Calculated properties

InSbO3 in R3m by r²SCAN → effective mass of holes in the a–b plane 2.0 m_e, hole effective mass along c 2.8 m_e
HgMg₃Po₄ in P-43m, #215 by r2SCAN+rVV10 → volume per atom 36.8 Å³/atom
SmNaCs₂Br₆ in Fm-3m, #225 by r2SCAN+rVV10 → Sm–Br nearest-neighbor distance 2.82 Å, Na–Br nearest-neighbor distance 2.83 Å, Cs–Br nearest-neighbor distance 4.00 Å
Tl3P11 in Cm by r2SCAN+rVV10 → hole effective mass m_h* at 3° from [100] 0.47 m_e, hole effective mass m_h* at 3° from the (001) normal 1.1 m_e, effective hole mass parallel to b 1.6 m_e
Nb₅Si₂Sb in I4/mcm, #140 by r²SCAN → E_form -0.60 eV atom⁻¹
Ga₂ZnAg in C2/c, #15 by r²SCAN → E_form 0.06 eV atom⁻¹
Sr2MgAg4Zn3 in P-4m2 by r²SCAN → Ag–Zn nearest-neighbor distance 2.63 Å, Mg–Ag nearest-neighbor distance 2.75 Å, Sr–Zn nearest-neighbor distance 3.39 Å
GaCoY₃ in C2/m, #12 by r²SCAN → EFG tensor eigenvalue V_zz for Co -3.46 ×10²¹ V/m², cobalt electric field gradient (EFG) asymmetry parameter 0.46, absolute value of eQV_zz/h at the cobalt nucleus 35.2 MHz, maximum cobalt nuclear quadrupole resonance (NQR) frequency 7.36 MHz, EFG tensor eigenvalue V_zz for Ga -3.03 ×10²¹ V/m², gallium electric field gradient (EFG) asymmetry parameter 0.28
Ti3Au4Al in I4/mmm by r²SCAN → average atomic basin volume of titanium from Bader analysis 10.7 Å^3, average atomic basin volume of gold from Bader analysis 23.8 Å^3, average atomic basin volume of aluminum from Bader analysis 7.5 Å^3
NbTlK₂Br₈ in P-1, #2 by r2SCAN+rVV10 → Nb–Br nearest-neighbor distance 2.51 Å, Tl–Br nearest-neighbor distance 3.11 Å, K–Br nearest-neighbor distance 3.14 Å
ZnBi₂S₄ in Fd-3m, #227 by r2SCAN+rVV10 shifted to the HSE06 gap → refractive index in the long-wavelength limit 3.07, high-frequency relative permittivity 9.42, RI at 589 nm 3.51, direct-transition absorption onset at α = 1 × 10⁴ cm⁻¹ 2.24 eV, theoretical absorption edge offset above E_g 1.28 eV, direct-transition absorption onset at α = 10 × 10⁴ cm⁻¹ 2.75 eV
SnIn₃Ag₁₂ in P4/mmm, #123 by r²SCAN → electronic density of states N(E_F) with SO coupling 0.30 per eV per atom